First-principles data

Q: What does RPBE give for Zn solute atom at the Σ9 (114) symmetric tilt grain boundary about the [1-10] axis in body-centred cubic W (0.85 nm² per solute atom) (remark: the same calculation in r2SCAN missed its lab check)?
A: The segregation energy at the most stable site, relative to a substitutional site in bulk W (negative = favorable segregation) is -0.76 eV.

Q: What does DFT-r2SCAN give for F at the coincidence-site interface joining W(001) to TiN(001) (substitutional solute on the W sublattice at 1.2 Å from the interfacial plane, 0.80 nm² per solute, 8:9 supercell matching, rotation 45°, in-plane strain in TiN of -0.2% and -0.2%) (remark: not checked against measurements; an idealized interface, with no sites tried inside the TiN; the solute relaxes over 1 Å off that site)?
A: The E_seg vs. substitutional solute in bulk W (E_seg < 0: segregation favored) is -4.88 eV.